Computed values

- AuPbBi in F-43m: PBEsol+SOC lowest optical phonon at the zone centre (negative if imaginary) 70.05 cm⁻¹